Simulation summary

compound & space group & theory & result \\
\hline
Ti2Pt3S3Se7 & P3m1, trigonal & LDA & density of states within about 0.4 eV of the Fermi level 0.291 states/eV per atom \\
RuCu4Ni4 & I4/mmm & r2SCAN & density of states within about 0.2 eV of the Fermi level 0.794 states/eV per atom; spin polarisation near the Fermi level -57.89 %; largest spin moment on one atom 1.616 μB \\